First-principles data

Si(100)-(2×1) passivated with one H per dimer atom (two per dimer), etch step (*Si)SiF3 + HF(g) + NH3(g) → *SiH + NH3(g) + SiF4(g) (HF breaking the last Si-Si back bond, with NH3 as the proton's relay; once the site has reacted with 2 HF), 1.18 nm² cell by r2SCAN+rVV10 (remark: this method missed its lab check on barriers; a higher saddle may lie on the way) → forward barrier measured from an intermediate 0.58 eV, TS energy relative to separated reactants -0.44 eV, reverse barrier height referenced to the adsorbed products 1.55 eV, overall barrier height with desorption, max(Ej − Ei) for state j after state i 0.58 eV
the gas-phase dissociative electron attachment e⁻ + MoO2(NEtMe) → MoO(NEtMe) + O⁻ by B2GP-PLYP-D3(BJ)//ωB97X-D3(BJ) (remark: not checked against measurements) → thermochemical threshold Eth(0 K) 5.48 eV
oxidative addition RhCl(CO)(g) + NH3(g) → RhH(NH2)Cl(CO)(g) by ωB97X-D3(BJ) → Rh partial charge in the first reactant (Hirshfeld scheme) 0.40 e, R_N–H (reacting bond in reactant 2) 1.01 angstrom, Mayer's bond order for the reacting nitrogen-hydrogen bond in the second-listed reactant 1.00, Hirshfeld partial charge on the N atom of the second reactant -0.33 e
IrO adsorbed on Ir(211) by rev-vdW-DF2 → shortest bond from adsorbate Ir to surface Ir 2.58 angstrom, Ir–O bond length in the adsorbate 1.71 angstrom
vitreous SiO2, reaction Si-O + HCl → Si-Cl + H-O of one molecule with one Si-O bond, lowest found in a search over such bonds by PBE0-D3(BJ) on r2SCAN+rVV10 geometries (remark: the same calculation in r2SCAN+rVV10 missed its lab check on reaction energies; a learned potential made the glass) → ΔrE relative to the infinitely separated molecule and glass, negative if exoergic -0.45 eV
one Ni atom on free-standing monolayer 1H-MoS2 with a 21.8° tilt boundary of pentagons and heptagons, with Mo-Mo bonds, where it lands, in a periodic sheet of 120 atoms by r2SCAN+rVV10 (remark: the cell has a second, opposite boundary) → HOMO energy relative to the vacuum level on the atom's side -5.56 eV, LUMO level, with the atom-side vacuum level as zero -5.43 eV
gas-phase dissociative ionization e⁻ + AlH2(NMe2) → AlH2⁺ + NMe2 + 2 e⁻ by ωB97M-V//ωB97X-D3(BJ) (remark: not checked against measurements) → thermochemical threshold Eth(0 K) 11.08 eV
clean ruthenium (0001) surface, tetrakis(dimethylamido)hafnium adsorbed on a full inhibitor layer of methoxytrimethylsilane (bound by SiMe3(OMe) → SiC4H11O* + ½ H2; 2.5 per nm²), less one molecule per cell,, 1.57 nm² cell, gas at 10 Pa by transition-state theory on r2SCAN+rVV10 (remark: not checked against measurements; with estimated vibrations) → lg θeq for molecular adsorption at 250 °C, with no reactions considered -2.6